First-principles data

compound  case  functional  Sn–Cd nearest-neighbour bond length for charge -1 [Å]  distance of the Sn atom from the lattice site, charge -1 [Å]
hawleyite (CdS)  Sn<sub>S</sub> center  DD-RSH-CAM  2.66  0.06